Calculated properties

isolated slab with 8 metal-atom layers built from bulk ferroelectric Pca21 Hf₀.₅Zr₀.₅O₂ in the (101) orientation, P ∥ c, alternating Hf/Zr planes, 3 HCl(ads)/37 Å² on each face / r²SCAN+rVV10 (remark: not checked against measurements; it may have no barrier to the lower form; only metastable) / mean QTAIM charge of the cations in cation plane 1 from the surface at the positive end of the polarization 2.59 e / mean QTAIM charge of the cations in cation plane 2 from the surface at the positive end of the polarization 2.64 e / mean QTAIM charge of the cations in cation plane 3 from the surface at the positive end of the polarization 2.66 e / mean QTAIM charge of the cations in cation plane 4 from the surface at the positive end of the polarization 2.67 e / mean QTAIM charge of the cations in cation plane 5 from the surface at the positive end of the polarization 2.68 e / mean QTAIM charge of the cations in cation plane 6 from the surface at the positive end of the polarization 2.67 e